Computed values

| Compound | Space group | System | Functional | Remark | Result |
|---|---|---|---|---|---|
| A-La2O3 | - | lanthanum-site vanadium, net magnetization 2 μB (q = 0), 3 μB (q = -1) | DD-r²SCAN | such values missed their lab check | vertical photoionization energy for electron emission from charge state -1 3.77 eV |
| monoclinic ZrO2 | P21/c | Tc on Zr's site, net spin 2 μB at charge -3 and 1 μB at charge -4, in a metastable form at charge -4 | DD-r²SCAN | one charge is never the lowest (negative U); the spin is unsure; such values missed their lab check | vertical photoionization energy for electron emission from charge state -4 1.60 eV |
| ordered Hf0.5Zr0.5O2 | Pc, #7 | oxygen-site nitrogen, O site, 2 Hf + 2 Zr neighbours at a mean 2.19 Å, net moment 1 μB at charge +6 and 0 μB at charge +5 | DD-r²SCAN | it has rearranged away from the named sites; one charge is never the lowest (negative U); an unsure charge correction; a lower structure may be missing; the host also self-traps holes; such values missed their lab check | vertical photoionization energy for hole emission from charge state +6 1.84 eV |
| β-Ga2O3 | - | defect pair of oxygen-site sulfur and a gallium vacancy, with the Ga site 4-coordinated by O (⟨d⟩ = 1.84 Å) and the O site 3-coordinated by Ga (⟨d⟩ = 1.91 Å), net spin moment 0 μ_B at q = -1, 1 μ_B at q = -2, q = -1 metastable | HSE06 | the same atoms are lower as another defect; a lower electronic state was found; one charge is never the lowest (negative U); such energies were too low in their lab check | vertical photoionization energy for electron emission from charge state -2 3.70 eV |
| monoclinic HfO2 | P21/c | Si on Hf's site next to a vacancy of O, on the O site with 3 Hf neighbours at a mean 2.08 Å, net spin 1 μB at charge -1 and 0 μB at charge -2 | HSE06 | such energies were too low in their lab check | vertical photoionization energy for electron emission from charge state -2 1.32 eV |
| zinc-blende ZnS | F-43m | vacancy of S, net spin 0 μB at charge 0 and 1 μB at charge -1 | DD-r²SCAN | such values missed their lab check | vertical photoionization energy for electron emission from charge state -1 1.51 eV; vertical emission energy for recombination of a valence band hole with the defect in charge state -1 2.43 eV |
| alpha-quartz SiO2 | P3221 | C on O's site next to interstitial Cu, net spin 1 μB at charge -2 and 0 μB at charge -3, in a metastable form at charge -3 | HISS | one charge is never the lowest (negative U); an unsure charge correction; such values missed their lab check | vertical photoionization energy for electron emission from charge state -3 2.68 eV; vertical emission energy for recombination of a valence band hole with the defect in charge state -3 6.29 eV |
| alpha-Al2O3 | R-3c, #167 | iron interstitial, net magnetization 1 μB (q = -1), 2 μB (q = -2) | r²SCAN | one charge is never the lowest (negative U); the spin is unsure; a lower electronic state was found; such energies were too low in their lab check | vertical photoionization energy for electron emission from charge state -2 2.47 eV; vertical emission energy for recombination of a valence band hole with the defect in charge state -2 4.68 eV |
| cubic CdTe | - | tellurium-site fluorine, net magnetization 1 μB (q = 0), 0 μB (q = -1) | HISS | one charge is never the lowest (negative U); it has rearranged away from the named sites; such values missed their lab check | vertical photoionization energy for electron emission from charge state -1 1.30 eV; vertical emission energy for recombination of a valence band hole with the defect in charge state -1 0.54 eV |
| β-Si3N4 | - | defect pair of silicon-site titanium and the hydrogen interstitial, spin magnetic moments of 1 and 0 μB in charge states -2 and -3, respectively, metastable in charge state -2 | r²SCAN | the pair isn't bound at some charges; such energies were too low in their lab check | vertical photoionization energy for electron emission from charge state -3 1.72 eV; vertical emission energy for recombination of a valence band hole with the defect in charge state -3 3.27 eV |
| diamond-cubic Ge | - | defect pair of substitutional gallium and substitutional sulfur, net magnetization 1 μB (q = 0), 0 μB (q = -1) | HISS | it has rearranged away from the named sites; such values missed their lab check | vertical photoionization energy for electron emission from charge state -1 0.81 eV; vertical emission energy for recombination of a valence band hole with the defect in charge state -1 0.26 eV |